Computed values

According to DFT-r2SCAN, TiGa2AlP4 [Pm] (on the lattice of InGa2AlP4) has a net magnetic moment μ of 0.13 μ_B/atom.
According to DFT-PBE, CuZnO2 [P3m1] has an average DOS within approximately ±0.2 eV of the Fermi level of 0.704 states/eV per atom and an average Fermi velocity of 2.054 10⁵ m/s.
According to HSE06@PBE, Mg2SO [P4/mmm] (+1% biaxial strain in the (001) plane) has a calculated band-gap energy of 4.55 eV.
At the DFT-PBEsol level, TiNbAlC [P-3m1] (P-3m1 order with 0% unlike pairs) shows an average volume per atom of 14.0 Å3/atom.